| crystal | symmetry | method | result |
|---|---|---|---|
| IrAuIn4 | P4/mmm | r2SCAN meta-GGA | nearest-neighbour bond length d(Ir–In) 2.75 Å; nearest-neighbour bond length d(Au–In) 2.84 Å |
| Cu₃CaCs₂F₁₂ | #166 | HSE06 hybrid DFT | calculated bandgap 0.00 eV |
| Ga₂Au₂La | #139 | r2SCAN meta-GGA | wavelength of the reflectance dip 410 nm; dip reflectivity R_dip 33 % |
| NpAg₂Rb₂Se₄ | #12 | r2SCAN+rVV10 | band center ε_5f − E_VBM of occupied Np states -1.08 eV; n(Se 4p) per atom summed over filled states 4.8; band center ε_4p − E_VBM of occupied Se states -2.29 eV |
| HfHo₂Cs₂S₆ | #12 | r2SCAN+rVV10 | electron effective mass along [010] 0.35 m_e; electron mass 17° off the [101] direction 0.77 m_e; electron mass 3° off the [10−1] direction 1.7 m_e |
| InTlNa₂I₆ | #146 | r2SCAN+rVV10 | ΔE_hull 53 meV per atom; E_coh 2.53 eV atom⁻¹; mass per unit volume 4.80 g cm⁻³; energy of formation including the spin-orbit interaction -0.911 eV atom⁻¹ |
| USr₂N₃ | #70 | r2SCAN shifted to the HSE06 gap | refractive index n_a at 589 nm 2.62; refractive index n along [010] at λ = 589 nm 2.62; c-axis refractive index at 589 nm 2.66 |
| Zr3Mn2Ag | P4/mmm | r2SCAN meta-GGA | d(log moment)/d(log volume) 0.94; bulk modulus (K) 89.0 GPa |
| ordered BaMg₂Sn₁.₅Ge₀.₅ | #115 | r2SCAN meta-GGA | average QTAIM charge of Ba 1.23 e; average QTAIM charge of Mg 1.45 e; average QTAIM charge of Sn -2.25 e; average QTAIM charge of Ge -1.51 e |
| Pb₄BaS₅ | #71 | r2SCAN shifted to the HSE06 gap with spin–orbit coupling | refractive index n_a at 589 nm 4.23; refractive index n along [010] at λ = 589 nm 4.57; c-axis refractive index at 589 nm 4.07 |
| CrI₃ | #148 | r2SCAN+U+rVV10 | valence band effective density of states N_v at 300 K 7e+19 cm^-3; energy separation to the next valence band of the same spin 0.00 eV; ΔE to VB top of opposite spin 0.17 eV |
| La2MgPd4Si3 | P-4m2 | r2SCAN meta-GGA | formation energy -0.90 eV atom⁻¹ |